{"formula": "α-Ge", "case": "tantalum at a substitutional site (Ta_Ge), charge state +1, Ta relaxed off-center, resembling an interstitial–vacancy pair", "xc": "HSE", "remark": "from a small supercell, whose images affect the defect strongly", "on-site force constant of Ta along the softest direction [eV/Å²]": 12.0, "on-site IFC of Ta (intermediate axis) [eV/Å²]": 14.3, "maximum principal value of the onsite force-constant tensor Φii of the tantalum atom [eV/Å²]": 16.5}